[r²SCAN] Ni2Pt5Zn [Pbam]: magnetization M = 0.34 μB per atom
[r²SCAN] TaCrPt6 [P4/mmm]: shear modulus μ = 105 GPa, Young's modulus = 277 GPa, Poisson's ratio ν = 0.32, mass per unit volume = 19 g/cm³, bulk modulus B = 252 GPa, universal anisotropy factor A_U = 0.43
[r²SCAN+U+rVV10] MgMn5I12 [C2/m]: Mn spin moment magnitude (with SOC) = 4.63 Bohr magnetons, total spin magnetization with SOC = 5.00 μB per formula unit
[r²SCAN] HfMoIr6 [P4/mmm], 193Ir Mössbauer spectroscopy: site-averaged isomer shift δ_IS (rel. to Ir metal) = 0.52 mm/s